First-principles data

Crystal; System; Method; Remark; net Mo deposition per ALD cycle at 300 °C [atoms/nm²]; net Mo deposition per ALD cycle at 400 °C [atoms/nm²]
thermal ALD of Mo on Mo(110) using MoO2Cl2 and Zn(C2H5)2; doses: 10 Pa for 2 s then 100 Pa for 10 s, with 5 s purges; a mean-field microkinetic model on r2SCAN+rVV10//rev-vdW-DF2 (worse than guessing on published processes); "this model missed its lab check; saturation is unsure, as dense layers rebuild the surface; no growth of Mo, with solid MoO2 favoured; that may be false, as this functional puts deposition too far uphill"; 0.00; 0.00